Calculated properties

NbO6RuSr2 (I4/m)
functional: r2SCAN
heat of formation: -2.70 eV/atom

GeV7 (Pm-3)
functional: r2SCAN+rVV10
heat of formation: -0.22 eV/atom

CMg2Ni4 (I41/amd)
functional: r2SCAN
heat of formation: -0.12 eV/atom

LaNi2P2 (I4/mmm)
functional: r2SCAN
heat of formation: -1.05 eV/atom

Fe7Mn2 (P-3m1)
functional: r2SCAN
heat of formation: 0.10 eV/atom

Au4Y3Zn2 (Amm2)
functional: r2SCAN+rVV10
heat of formation: -0.78 eV/atom

O6Ta2Ti (P-1), without spin polarization
functional: r2SCAN
heat of formation: -3.04 eV/atom

C2Sc2Ta (P3m1)
functional: r2SCAN
heat of formation: -0.57 eV/atom

La5NaTe8 (I-4)
functional: HSE06
heat of formation: -1.80 eV/atom

Al2CTe (I-42d)
functional: HSE06+D3
heat of formation: -0.24 eV/atom

AgCaZn (Pnma)
functional: r2SCAN
heat of formation: -0.30 eV/atom

AlFe8 (I4/mmm)
functional: r2SCAN
heat of formation: -0.06 eV/atom

C2OsU2 (I4/mmm)
functional: r2SCAN
heat of formation: -0.29 eV/atom

CuAu-ordered GaSb0.5As0.5 (P-4m2)
functional: HSEsol
heat of formation: -0.30 eV/atom

AlIn4LiSe8 (P-42m)
functional: r2SCAN+rVV10
heat of formation: -0.82 eV/atom

Al4Ni3Rh (P4/mmm)
functional: r2SCAN
heat of formation: -0.79 eV/atom